DFT results

formula  case  theory  remark  ¹⁷O principal hyperfine coupling constant (smallest in magnitude) [MHz]  principal component of A(¹⁷O) with the second-largest magnitude [MHz]  ¹⁷O principal hyperfine coupling constant (largest in magnitude) [MHz]  A$_{iso}$^core(¹⁷O) [MHz]
m-hafnia  S incorporated on the O sublattice neighboring Ti incorporated on the Hf sublattice ($\mathrm{S_{O}}$–$\mathrm{Ti_{Hf}}$), charge +1, spin 1/2, on the O site with 3 Hf at a mean 2.08 Å, about C1 symmetry, nucleus: O with 4 Hf at 2.15 to 2.26 Å, 2.89 Å from the atom with the most spin  HSE  this charge is never the stable one  -6.28  -6.30  -23.5  4.62